crystal, space group, theory, result
PtIr₄Ca₂B₄, "Fmmm, No. 69", r2SCAN, DOS(E_F) (with SOC) 0.08 per eV per atom; cohesive energy per atom with spin-orbit coupling (SOC) 6.13 eV per atom
AgBa₂O₂Cl, "R3̄m, No. 166", HSE06, computed lowest direct bandgap 4.06 eV; computed band-gap energy (incl. SOC) 4.02 eV